* orthorhombic CsLiAm2O4 (Cmcm, No. 63): DFT-r2SCAN density of states at the Fermi level 0.24 per eV per atom
* orthorhombic Sc2ZrRu3Ge3 (Amm2, No. 38): DFT-r2SCAN density of states at the Fermi level 0.38 per eV per atom
* tetragonal Y3AsP2 (I4/mmm, No. 139): DFT-r2SCAN density of states at the Fermi level 0.075 per eV per atom
* Rb3Ag2HgCl9 (P-3m1): r²SCAN+rVV10 density of states at the Fermi level 0.21 per eV per atom